Computed values

Within r2SCAN+rVV10, CsK₂Ag₃P₂ in R3̄m, #166 is found to have a net moment of 0.00 μB/atom.